{"compound": "bare Ru(0001)", "system": "reaction [C2H3O2]* + HfI4 → I* + [C2H3O2]HfI3* at a full inhibitor layer of acetic acid (bound by AcOH → C2H3O2* + ½ H2; 7.6 per nm²), 1.57 nm² cell", "method": "rev-vdW-DF2//r2SCAN+rVV10", "remark": "not checked against measurements", "transition-state energy relative to the separated reactants [eV]": 1.50, "activation energy from the adsorbed state [eV]": 1.92}
{"compound": "a-Si3N4 with an areal density of 4.3 per nm² for NH2 and 4.3 per nm² for NH", "system": "reaction Mo(CO)6 → MoC6O6(NH2)* (in which the surface's Si-N bond parts, with what it took from the surface in brackets) at a full inhibitor layer of 2,2,6,6-tetramethyl-3,5-heptanedione (enol) (bound by Hthd + NH2* → C11H19O2* + NH3; 1.7 per nm²), 1.16 nm² surface unit cell", "method": "rev-vdW-DF2//r2SCAN+rVV10", "remark": "not checked against measurements; from a constrained structure, not a true saddle; its edge-sharing tetrahedra may be unusually reactive; one patch of a glass that a learned potential made; the slab has a lower form", "transition-state energy relative to the separated reactants [eV]": 4.37, "activation energy from the adsorbed state [eV]": 4.71, "transition-state energy difference between the inhibited and uninhibited surfaces (inhibited − uninhibited, each at its best site) [eV]": 3.33}